Computed values

At the rev-vdW-DF2 level, Ti₃S₅Te in P31m shows a formation energy per atom of -1.34 eV per atom.
At the DFT-PBEsol level, HPN₂ in P2₁2₁2₁ shows a calculated band gap Eg of 4.75 eV.
According to r2SCAN+rVV10, a (112̄0) slab of Y₂NiZnO₆ (yttrium nickel zinc oxide) in R3̄ (8.1 Å thick film) has a valence band maximum below the vacuum level of 6.62 eV.
At the DFT-r2SCAN level, a (0 0 1) slab of ScFe₄P₂ (scandium iron phosphide) in P4₂/mnm (8.8 Å thick film) shows a N(E) within ~0.2 eV of EF of 0.562 states/eV per atom, a spin polarisation in the vicinity of the Fermi level of -50.15 % and a maximum site-projected spin moment of 2.848 Bohr magnetons.
At the rev-vdW-DF2 level, a (001) film of Pb8Te (about 10 Å thick) shows a work function φ of 4.03 eV.
At the DFT-PBEsol level, CsCuS in Cmcm shows an electron effective mass of 0.35 m_0.
At the SOGGA level, Ge substituting for As (site 4 of 6) in InAl4BAs6 in P3m1 (1 in 24) (remark: doubtful: it includes the strain energy of another functional's geometry) shows a substitutional energy of 1.22 eV.
According to DFT-PBEsol, Sr₂ZnAsBi in Cmc2₁ has a unit cell dimension a of 4.446 Å, a unit-cell parameter b of 18.50 Å, a unit-cell parameter c of 7.305 Å, a crystal density of 5.799 g/cc, a mean distance to the closest neighbouring atom of 2.779 Å and a mean separation ⟨d⟩ between bismuth and its 2 closest neighbors of 2.697 Å.
According to DFT-PBEsol, Ta₂Pt₂SiGe in Pmn2₁ has a volume of 15.3 A^3/atom.
According to mTASK, the (010) surface of RbBr2Cl in Cm (10.2 Å film) has a valence band maximum below the vacuum level of 6.74 eV.
According to DFT-r2SCAN, CsKLi2TiSe4 in P2 has a lowest photon energy hν with α ≥ 10 μm⁻¹ of 2.807 eV, a reflectance (589 nm) of 17.15 %, a real refractive index (589 nm) of 2.414, an extinction coefficient at 589 nm of 0.000, a real refractive index (193 nm) of 2.016 and an extinction coefficient at 193 nm of 0.965.
At the DFT-HSE06 level, a (1 0 0) slab of Hf₂Zr₂VN₅ (hafnium zirconium vanadium nitride) in C2/m (13.7 Å thick film) shows a N(E) within ~0.2 eV of EF of 0.159 states/eV per atom, a spin polarisation in the vicinity of the Fermi level of -19.46 % and a maximum site-projected spin moment of 2.066 Bohr magnetons.
At the DSH level, NaBaBO₃ in C2/m shows a calculated maximum gap around the Fermi energy of 7.631 eV and a calculated energy separation between the highest filled and lowest empty states of 7.631 eV.
According to DFT-PBEsol, Cr_Pb in alpha-PbO₂ in Pbcn (site fraction 1/8) has a substitutional energy of -2.86 eV.
At the DFT-HSE06 level, Sn_Al (site 3 of 4) in intermetallic Ru₅Rh₂Al₇ in P2/m (site fraction 1/14) shows a N(E) within ~0.4 eV of EF of 0.324 states/eV per atom.
At the WC level, a (1 0 0) slab of intermetallic Ag₅Sn in Cmmm (6.3 Å thick film) shows a calculated band gap Eg of 0.00 eV.